WSiC$_{2}$ (R3m), Al$_{Si}$ center, 1/7 substitution by r2SCAN+SOC => density of states within about 0.4 eV of the Fermi level 0.332 states/eV per atom
PtPBr (P3m1), two-dimensional (2D) nanosheet, layer number N = 1 by PBE+D3(BJ) (remark: doubtful) => ionization energy 5.86 eV
CdCoCl$_{4}$ (C2/m), two-dimensional (2D) nanosheet, thickness of 2 layers by rev-vdW-DF2 => mean distance to the nearest neighbour 2.479 Å, height between the outermost atoms 8.598 Å, mean spacing of the layers 5.761 Å
InGaAs$_{2}$(010) (Cm), film thickness 4.1 Å by r2SCAN+D3(BJ) => electron affinity 3.54 eV
Ta3Mo3N4 (P4mm), (110) surface, 4.3 Å film by r²SCAN (remark: doubtful: it includes the strain energy of another functional's geometry) => surface energy 2.25 J/m2
zinc-blende GaP (F-43m), (110) surface, 3.9 Å film by HSE06@PBE => calculated band gap 2.62 eV; vs measured: bulk GaP (sphalerite, F-43m): band gap 2.35 eV (298 K)
TiNb(100) (Cmmm), film thickness 6.5 Å by GGA-PBE => mean distance to the nearest neighbour 2.762 Å, distance between the film's outermost nuclei 4.673 Å, shortest distance between two atoms 2.755 Å
Zn$_{2}$AsI (P3m1) by GGA-PBE => calculated smallest direct gap 0.347 eV